Calculated properties

compound & functional & remark & energy of the configuration with broken surface bonds relative to the lowest-energy intact one [eV] \\
\hline
cluster of 2 Ti atoms on α-cristobalite SiO$_{2}$(101) with 4.9 surface F per nm² & r2SCAN+rVV10 & this method missed its lab check; reactions weren't searched for, so a lower one may exist & -1.40 \\
Mo_4 on tetragonal W$_{2}$N (β-Mo$_{2}$N type), clean (001) surface & PBEsol & the surface is metastable, as it has a lower form; the same calculation in r2SCAN+rVV10 missed its lab check; reactions weren't searched for, so a lower one may exist & -1.96 \\
Co_2 cluster on TiN(111) with NH at 100% of the next-layer N sites & r2SCAN+rVV10 & an idealized termination; this method missed its lab check; reactions weren't searched for, so a lower one may exist & -0.95 \\
Cu_n cluster (n = 4) on Si(100)-(2×1) precovered with one OH + H pair per dimer, all OH on a single side of the dimer row & r2SCAN+rVV10 & this method missed its lab check; reactions weren't searched for, so a lower one may exist & -0.72 \\